DFT results

Formula, Symmetry, Functional, Mean electron mass [m_e]
tetragonal ordered Mg₀.₄Cd₀.₄Zn₀.₂Te, "I4̄m2, No. 119", DFT-PBEsol, 0.11